{"formula": "4H-SiC", "case": "complex formed by C-site O and Si-site Ga, 4H, q = -1, C1 defect symmetry", "xc": "r2SCAN meta-GGA", "remark": "the structure may be metastable in r2SCAN", "average O–Si bond length over 2 bonds to the defect O [Å]": 1.682, "net integrated spin magnetization [μB]": 0}
{"formula": "c-Si", "case": "complex formed by an O interstitial and Se on a lattice site, charge state 0, Cs symmetry", "xc": "HSE06 at r2SCAN's lattice", "mean O–Si distance over 2 neighbors of the defect O atom in a 64-site cell with one k-point [Å]": 1.615}
{"formula": "β-Si3N4", "sg": "No. 176", "case": "complex formed by an O interstitial and N-site O, charge state -1, Cs symmetry", "xc": "RPBE at r2SCAN's lattice", "remark": "the structure may be metastable in r2SCAN", "⟨d(O–Si)⟩ (2 neighbors, defect O with the larger minimum O–Si distance) [Å]": 1.653, "smallest bond length r(O–Si) at the defect centre [Å]": 1.612}